DFT results

DD-r2SCANH run on Be2Si2PAs3 (space group C2) finished: computed band gap = 1.68 eV